First-principles data

Bi2ScNaO6 (space group #146), biaxially strained by +3% in the (0001) plane | r2SCAN+D3(BJ) | E_strain 17.03 meV/atom | average in-plane stress (σ_xx + σ_yy)/2 (tensile > 0) 6.520 GPa
Li4Ta3NbO12 (space group Im-3m) | PBEsol | min. optical phonon freq. at Γ (imag. as negative) -224.5 cm-1 | mean electronic dielectric constant ε_∞ 5.449 | direction-averaged n(0) 2.334 | n_e − n_o 0.000